Simulation summary

compound & space group & system & functional & remark & result \\
\hline
Ti(Te$_{0.738}$Se$_{0.262}$)$_{2}$ & P-3m1 & random mixed crystal & r2SCAN+rVV10 & - & E$_{f}$ -0.9 eV atom⁻¹ \\
Rb$_{4}$B$_{9}$S$_{9}$ & P-1 & (010) surface plane, Rb$_{3}$S-terminated, with S beneath, from the bulk band edges & r2SCAN & - & ionization energy 4.8 eV \\
zinc-blende CdTe & - & In hopping between interstitial positions, q=+3 & r2SCAN & In r2SCAN a form with the displaced host atom further from the guest, or the host further rearranged, lies up to 0.6 eV below the lowest compact form & E$_{m}$ (3D) 0.87 eV \\
cubic Cs$_{3}$Sb & - & (100) surface plane, terminated by half a plane of Cs, with CsSb beneath & r2SCAN+rVV10 & The ionisation energy lies outside the usual range, so it may be wrong & surface relaxation Δz of the outer Cs atoms (relative to the slab center, outward positive) -0.06 Å \\